Crystal & Space group & Case & Method & Remark & Result \\
\hline
an extra Cl atom in amorphous TiN & - & in one cell, at the most stable site, with nearby atoms Ti 2.34, Ti 2.59, Ti 2.66, Ti 2.74, Ti 2.75 Å away & r2SCAN & a most stable site has a host atom moved to another place, and a lower one may have been missed; a learned potential made the glass & Bader charge of Cl -0.79 e; rough partial volume of Cl 15.9 Å³; largest displacement of a host atom (one of N) 2.42 Å \\
reaction Ru(Me-amd)2(CO)2* → Ru(Me-amd)2(CO)* + CO* on Ru(0001) precovered with 5.7 CO per nm² & - & 1.59 nm² cell, Me-amd: N,N'-dimethylacetamidinate & r2SCAN+rVV10//rev-vdW-DF2 & the same calculation in rev-vdW-DF2 missed its lab check on clean surfaces' barriers; the clean surface was searched harder than the layer & energy of the transition state less that on the clean surface, both relative to the gas 0.33 eV \\
monoclinic indium gallium zinc oxide InGaZnO$_4$ & P2/m & nitrogen–tin complex (NO–SnIn), ordered cations, In-site coordination 6 O (2.19 Å mean) and O-site coordination 3 In + 1 Zn (2.12 Å mean), magnetic moment 2 μB at charge +2 and 1 μB at charge +1, metastable structure in charge state +1 & HISS & one charge is never the lowest (negative U); the pair isn't bound at some charges; such barriers missed their lab check, and real ones can be far lower & Marcus capture barrier (electron capture at charge +2) 0.75 eV; classical capture barrier from the configuration-coordinate curves (hole capture at charge +1) 0.00 eV; Marcus capture barrier (hole capture at charge +1) 0.01 eV \\
c-In$_2$O$_3$ & - & nitrogen dopant on an oxygen site (NO), total spin moment of 2 μB in the +3 charge state and 1 μB in the +2 charge state & HSE06 & - & mass-weighted displacement ΔQ between the charge states (+3/+2) 3.71 amu^½ Å; largest displacement of an atom between the charge states (+3/+2) 0.25 Å \\
a-In–Ga–Zn–O with cation ratio In:Ga:Zn = 5:1:6 & - & Zn atom (bonded to 5 O; to 4 O without the defect; 3.49 Å from the defect) at an O vacancy holding one H (charge -1; as H on metal; the missing O was bonded to 1 In, 1 Ga and 2 Zn; nearest metals Ga at 1.5 Å, Zn at 1.9 Å, In at 2.0 Å, Zn at 2.7 Å and Zn at 2.8 Å) & r2SCAN & not checked against measurements; a learned potential made the glass; it may ionize in a larger cell; metals trap two of the electrons, and in HSE06 such forms are almost never as stable as charge +1; without the cell's charged background, about 0.2 eV higher per unit of positive charge; with the core hole its sign may differ & initial-state Zn 1s binding-energy shift (relative to its element's mean in the defect-free film) -0.30 eV; initial-state Zn 1s binding-energy shift (relative to the same atom without the defect) -0.30 eV \\
amorphous In-Ga-Zn oxide (In:Ga:Zn = 10:1:1) & - & Ga atom (bonded to 4 O; 2.77 Å from the defect) at an O vacancy holding two H (charge +2; as one H on metal and a hydroxyl; the missing O was bonded to 2 Ga and 1 Zn; nearest metals Ga at 1.8 Å, Zn at 1.9 Å, Ga at 2.8 Å, Ga at 3.2 Å and In at 3.5 Å) & r2SCAN & such values missed their lab check; a learned potential made the glass; the sign means little, as η is near 1 & quadrupole coupling C_Q of ⁷¹Ga -17.7 MHz; field-gradient asymmetry η 0.98 \\
trigonal vanadium nitride V$_2$N & P$\bar{3}$1m & yttrium dopant on a vanadium site (Y$_\text{V}$), rich limits from the elemental reference phases or the onset of spontaneous vacancy formation, neglecting secondary compound phases & PBEsol on r2SCAN geometries & not checked against measurements & solution energy (V-rich, Y from bulk Y) 2.28 eV; solution energy (N-rich, Y from bulk Y) 0.60 eV \\
Ru_n cluster (n = 6) on silylated α-cristobalite SiO$_2$(101) (OSiMe3 coverage 2.4 nm⁻², OH coverage 2.4 nm⁻²) & - & lowest-lying isomer found, unreacted with the support & rev-vdW-DF2 & the same calculation in r2SCAN+rVV10 missed its lab check; may include a change of the surface itself; an atom lies within the surface; rests on an intact structure that is metastable against reacting with the surface & binding energy per atom against isolated adatoms (positive if bound) 3.07 eV; energy to detach one atom as an isolated adatom 4.04 eV; energy to split into adsorbed clusters of 4 and 2 atoms 5.46 eV; energy to split into adsorbed clusters of 3 and 3 atoms 5.95 eV \\
gallium nitride GaN & - & iron–silicon complex (FeGa–SiGa), q = +1, S = 5/2, approximately C1 symmetry & DD-PBE0 on HSE06 geometries & - & net spin on all the Fe atoms 4.07 electrons; net spin on all the Ga atoms 0.11 electrons; net spin on all the N atoms 0.81 electrons; net spin on all the Si atoms 0.01 electrons \\
SiBCN glass (H atomic fraction 8%, model stoichiometry Si$_{28}$B$_{24}$N$_{54}$C$_8$H$_{10}$) & - & reaction Si-N + HBr → Si-Br + H-N of one molecule with one Si-N bond, one reaction site selected for a low transition state, bond length 1.76 Å, 4 N on the attacked Si, 1 H and 2 Si on the leaving N, angles to that bond at N of 123° and 123° & PBE0-D3(BJ) on r2SCAN+rVV10 geometries & the same calculation in r2SCAN+rVV10 missed its lab check on reaction energies; the glass is a bond-switching model; this glass's gap and easiest reactions may be those of defects; the molecule splits at another bond first; the attacked bond doesn't fully break & reaction energy (from the free gas and the empty glass, negative if favourable) -1.21 eV \\
Si & - & gallium–sulfur complex (GaSi–SSi), charge 0, spin 1/2, about C3v symmetry, nucleus: Si with 3 Si at 2.35 Å and 1 S at 2.39 Å, with the most spin, mean of 3 alike & r2SCAN on HSE06 geometries & probably depends on the cell's size & net spin on the atom (in its Voronoi cell) 0.111 electrons \\
non-crystalline Ga$_2$O$_3$ & - & Ga atom (neighbours O at 1.90, 1.93, 2.04, 2.05, 2.10 and 2.12 Å; nearest metal Ga at 2.87 Å; 2.66 Å from the defect) at interstitial H (charge +1; as a hydroxyl; nearest metals Ga at 2.3 Å, Ga at 2.6 Å, Ga at 2.7 Å, Ga at 2.7 Å and Ga at 2.9 Å) & r2SCAN & not checked against measurements; a learned potential made the glass; without the cell's charged background, about 0.2 eV higher per unit of positive charge; with the core hole its sign may differ & initial-state Ga 1s binding-energy shift (relative to its element's mean in the defect-free film) 0.37 eV; initial-state Ga 1s binding-energy shift (relative to the same atom without the defect) 0.55 eV \\
isolated Mg atom dissolved in a-SiOC (9% C, no H) & - & net charge +2, mean of per-cell minimum-energy sites & r2SCAN & this method missed its lab check; the glass is a bond-switching model & distance from Mg to its nearest atom 1.95 Å \\
the aqueous oxidation of the Si-H bond of Si(SiH3)(SnH3)(OH)-H (a cluster model of SiGeSn) by H2O2 & - & 3 further explicit waters, etchant at 1 mol/L, one-step oxidation & ωB97M-V/C-PCM//B3LYP-D4 & this method missed its lab check; a lower path may exist & Gibbs energy barrier at 25 °C (largest rise from the reactants or any minimum reached first) 141.1 kJ/mol; log10 of the Eyring rate per bond in s⁻¹ (25 °C, 1 mol/L of etchant) -11.9 \\
the gas-phase protolysis Hf(CH3O)4 + HCOOH → Hf(CH3O)3(HCOO) + CH3OH & - & - & ωB97X-D3(BJ) & - & reaction entropy at 298 K and 1 bar -1.0 J/(mol K); zero-point contribution to the reaction enthalpy 0.8 kJ/mol \\
planar-constrained hexagonal h-Al$_{0.67}$Sc$_{0.33}$N with 16.7% of the cations replaced by Y & - & epitaxial constraint: wurtzite-phase (0001), biaxial strain -2%, single quasirandom configuration, Al$_{24}$Sc$_{16}$Y$_8$N$_{48}$ & r2SCAN+rVV10 & - & volume per cation site 22.46 Å³; c/a ratio 1.397; mean in-plane stress (positive if tensile) -22.9 GPa \\